Crystal	Functional	Remark	Relative energy of the lower-edge step site (terrace = 0) [eV]
single manganese adatom at the B-type step edge, with its triangular microfacet, on rhodium (111)	r2SCAN+rVV10	the slab's magnetism may be an artefact	-0.721
isolated Sb adatom at a close-packed step edge of Au(100)	r2SCAN+rVV10	-	0.095
single niobium adatom at the B-type step edge, with its triangular microfacet, on iridium (111)	r2SCAN+rVV10	the program warned about an electronic state	-0.988
single Ni adatom at an A step (with a square microfacet) of Ti(0001)	r2SCAN+rVV10	-	-0.851
isolated Sn adatom at a close-packed step edge of W(110)	RPBE	-	-0.512
single zinc adatom at the B-type step edge, with its triangular microfacet, on ruthenium (0001)	PBEsol	-	-0.554
a single Hf adatom at a close-packed step of Pt(100)	PBEsol	the adatom is metastable, as it's lower once it enters or rearranges the surface	-0.490